| formula | symmetry | case | method | remark | result |
|---|---|---|---|---|---|
| zincblende indium(III) arsenide | F-43m, no. 216 | point defect Au_{In}, charge state 0, 2 unpaired spins, defect concentration 1e20 cm⁻³ | PBEsol (partly with r²SCAN force constants) + T-matrix and Boltzmann transport | the same calculation in r2SCAN missed its lab check; leaves out scattering by the defect's spin or reorientation; from a small supercell, whose images affect the defect strongly; the host's gap nearly or wholly closes in this functional | mean phonon-defect scattering rate τ⁻¹ at 0.5 THz from the mass perturbation VM alone 0.046 ns⁻¹; mean phonon-defect scattering rate τ⁻¹ at 1 THz from the mass perturbation VM alone 3.0 ns⁻¹; mean phonon-defect scattering rate τ⁻¹ at 1.5 THz from the mass perturbation VM alone 14 ns⁻¹; mean phonon-defect scattering rate τ⁻¹ at 2 THz from the mass perturbation VM alone 9.8 ns⁻¹ |
| C | Fd-3m | W on C's site, charge +2, W relaxed off the site, no free-carrier scattering, 1e20 defects/cm³ | r²SCAN + T-matrix and Boltzmann transport | this method missed its lab check on dopants that give free carriers | mean phonon-defect scattering rate τ⁻¹ at 4 THz from the mass perturbation VM alone 26 ns⁻¹; mean phonon-defect scattering rate τ⁻¹ at 6 THz from the mass perturbation VM alone 1400 ns⁻¹; mean phonon-defect scattering rate τ⁻¹ at 8 THz from the mass perturbation VM alone 240 ns⁻¹; mean phonon-defect scattering rate τ⁻¹ at 12 THz from the mass perturbation VM alone 75 ns⁻¹; mean phonon-defect scattering rate τ⁻¹ at 16 THz from the mass perturbation VM alone 54 ns⁻¹; mean phonon-defect scattering rate τ⁻¹ at 24 THz from the mass perturbation VM alone 76 ns⁻¹ |